GaInScY (space group #99) by MACE-MPA-0 (machine-learned potential) -> B0 60 GPa
Ag₃NbS₂Se₂ (space group #35) by GGA-PBEsol -> B0 28 GPa
ordered Cs₀.₄Li₀.₆H (space group #12) by GGA-PBEsol -> B0 18 GPa
Mo₄Nb₃W (space group #123) by HSE -> B0 253 GPa
cotunnite (Cl₂Pb) (space group #62) by GGA-PBEsol -> B0 29 GPa; vs experiment: bulk modulus 28.94 GPa (orthorhombic, single crystal, 298 K, adiabatic, Hill average from single-crystal elastic constants, Brillouin scattering)
AuIrV₆ (space group #200) by GGA-PBEsol -> B0 234 GPa
Cs2AgSb (space group Cmcm) by PET-OMat-S+D3(BJ) (machine-learned potential) -> B0 15 GPa
La₂LuNi₂ (space group #65) by MACE-MPA-0 (machine-learned potential) -> B0 54 GPa
GeO₆PbTe (space group #149) by GGA-PBEsol -> B0 110 GPa
Cd2HgSeTe2 (space group Cm) by Stillinger-Weber (force field) -> B0 46 GPa
Gd₃OTi (space group #115) by MACE-MPA-0 (machine-learned potential) -> B0 71 GPa
ordered Hf₀.₇₅Zr₀.₂₅O₂ (space group #1) by GGA-PBEsol -> B0 218 GPa
Br₃ClI₄Se₄ (space group #1) by HSE06+D3(BJ) -> B0 11 GPa
Co₄NiPt₃ (space group #21) by GGA-PBEsol -> B0 248 GPa
MgPtRhSc (space group #216) by HISS -> B0 148 GPa
Mg₄S₄SnTe (space group #160) by GGA-PBEsol -> B0 67 GPa
AgAlS₄Si (space group #82) by r²SCAN -> B0 44 GPa
Al₂LaNi₂Sc (space group #164) by MACE-MPA-0 (machine-learned potential) -> B0 67 GPa
Ga₅InP₆ (space group #25) by GGA-PBEsol -> B0 81 GPa
H₄TeY₂ (space group #166) by GGA-PBEsol -> B0 81 GPa
LaRhAu2 (space group I4/mmm) by PET-OMat-S (machine-learned potential) -> B0 114 GPa
IrRuW₂ (space group #65) by PET-OMAD-S (machine-learned potential) -> B0 321 GPa
Mg₄RbSr (space group #216) by MACE-MPA-0 (machine-learned potential) -> B0 20 GPa
LaLiTe₂ (space group #156) by GGA-PBEsol -> B0 27 GPa
Cu₃Hf₃MoTi₃W₂ (space group #44) by PET-MAD-S 1.6 (machine-learned potential) -> B0 145 GPa
Ag₃BaSc₂ (space group #123) by PET-OMat-S (machine-learned potential) -> B0 52 GPa
LaLu₃S₄SeTe (space group #1) by PET-OMAD-S (machine-learned potential) -> B0 42 GPa
CaOCl (space group C2/m) by rVV10 -> B0 32 GPa
Be₃MgN₆P₂ (space group #1) by r²SCAN -> B0 211 GPa
CsRb3O4 (space group C2) by MACE-MPA-0 (machine-learned potential) -> B0 23 GPa
As₂MgZn₂ (space group #164) by SevenNet-l3i5 (machine-learned potential) -> B0 56 GPa
GaPtSrZn₂ (space group #44) by PET-MAD-S 1.6 (machine-learned potential) -> B0 68 GPa